According to r2SCAN, LiPbAlP2 (space group Pmmm) (on the lattice of LiPbAlAs2) has a D(E) averaged from about 0.2 eV below to about 0.2 eV above EF of 0.508 states/eV per atom.

According to r2SCAN, NbCrCN (space group P3m1, #156) (+3% isotropic strain within the (11-20) plane) has a D(E) averaged from about 0.2 eV below to about 0.2 eV above EF of 0.137 states/eV per atom, an E(ε) − E(0) of 35.76 meV per atom and a mean in-plane stress (negative in compression) of 19.35 GPa.

At the r2SCAN level, ordered Ge0.75Sn0.25 (space group R3m, #160) (remark: doubtful) shows a D(E) averaged from about 0.2 eV below to about 0.2 eV above EF of 0.036 states/eV per atom.

According to PBEsol, ZrCu (space group P4/nmm, #129) (in the unit cell of ZrAg) has a D(E) averaged from about 0.2 eV below to about 0.2 eV above EF of 0.661 states/eV per atom, a Fermi-surface average of vF of 4.187 10⁵ m/s, an orientationally averaged unscreened plasma frequency of 4.434 eV, an intraband plasma energy for polarisation parallel to the basal plane of 4.726 eV, an unscreened plasma frequency along c of 3.782 eV and a ρ × λ (directional average) of 11.85 10⁻¹⁶ Ω m².

According to PBEsol, GdLaRu4Si4 (space group Cmmm, #65) (-0.5% isotropic strain within the (010) plane) has a D(E) averaged from about 0.2 eV below to about 0.2 eV above EF of 0.531 states/eV per atom, a spin polarisation near the Fermi level of -4.12 %, a highest spin magnetic moment among all atomic sites of 6.807 Bohr magnetons, an E(ε) − E(0) of 0.916 meV per atom and a mean in-plane stress (negative in compression) of -1.526 GPa.

At the AM05 level, CaTl2Sn (space group P4/mmm) shows a D(E) averaged from about 0.2 eV below to about 0.2 eV above EF of 0.516 states/eV per atom.

According to r2SCAN+D4, LaSbN2Br2 (space group Pmm2) (remark: doubtful: the average over energy may be far from the value at the Fermi level itself, and can even change the other way) has a D(E) averaged from about 0.2 eV below to about 0.2 eV above EF of 0.183 states/eV per atom.

At the LAK level, Nb3Ta3PtAl (space group R3) (+1.5% biaxial strain in the (0001) plane) shows a D(E) averaged from about 0.2 eV below to about 0.2 eV above EF of 1.086 states/eV per atom.

At the r2SCAN level, LaGa2 (space group P6/mmm) (remark: doubtful) shows a D(E) averaged from about 0.2 eV below to about 0.2 eV above EF of 0.458 states/eV per atom and a Fermi-surface average of vF of 5.211 10⁵ m/s.

According to r2SCAN, CuCo2Ni (space group Pmm2, #25) has a D(E) averaged from about 0.2 eV below to about 0.2 eV above EF of 0.885 states/eV per atom, a Fermi-surface average of vF of 2.998 10⁵ m/s, a spin polarisation near the Fermi level of -65.69 % and a highest spin magnetic moment among all atomic sites of 1.957 Bohr magnetons.

According to LDA, α-Fe (+3% isotropic strain within the (111) plane) has a D(E) averaged from about 0.2 eV below to about 0.2 eV above EF of 0.881 states/eV per atom, a Fermi-surface average of vF of 4.136 10⁵ m/s, a spin polarisation near the Fermi level of 35.08 %, a highest spin magnetic moment among all atomic sites of 2.275 Bohr magnetons, an E(ε) − E(0) of 24.62 meV per atom and a mean in-plane stress (negative in compression) of 12.28 GPa. In the lab, unstrained Fe (bcc, Im-3m) shows an ordered moment of 2.2 μB (for Fe, 0 K, neutron diffraction).

At the rev-vdW-DF2 level, PbCdSnTe4 (space group R3m, #160) (-4.5% strain along [0001], no Poisson relaxation) shows a D(E) averaged from about 0.2 eV below to about 0.2 eV above EF of 0.535 states/eV per atom.

According to rSCAN, rock-salt TiC (2.5 GPa) has a D(E) averaged from about 0.2 eV below to about 0.2 eV above EF of 0.130 states/eV per atom.

According to PBEsol, Sr2RuO2S2 (space group I4/mmm, #139) (+0.75% isotropic strain within the (110) plane) has a D(E) averaged from about 0.2 eV below to about 0.2 eV above EF of 0.533 states/eV per atom, a spin polarisation near the Fermi level of -29.38 %, a highest spin magnetic moment among all atomic sites of 1.157 Bohr magnetons, an E(ε) − E(0) of 0.998 meV per atom and a mean in-plane stress (negative in compression) of 1.418 GPa.

At the LDA level, antiperovskite Sc3InB (space group Pm-3m, #221) (12 GPa) shows a D(E) averaged from about 0.2 eV below to about 0.2 eV above EF of 1.100 states/eV per atom.

At the PBEsol level, CoSnO3 (space group R-3, #148) (remark: not the ground state; doubtful) shows a D(E) averaged from about 0.2 eV below to about 0.2 eV above EF of 0.447 states/eV per atom.